First-principles data

When rhenium at the silicon position in low quartz (silica) (charge -1, spin 2, about C2 symmetry, nucleus: O with 2 Si at 1.60 to 1.62 Å, 4.04 Å from the atom with the most spin, mean of 2 alike) is calculated with r2SCAN on HSE06 geometries (remark: the ground state is unsure; in a test radical the isotropic part was over 25% off the all-electron value), the isotropic hyperfine interaction with the oxygen-17 nucleus is -1.06 MHz and the ¹⁷O anisotropic hfi parameter (A∥ − a)/2 is -0.24 MHz.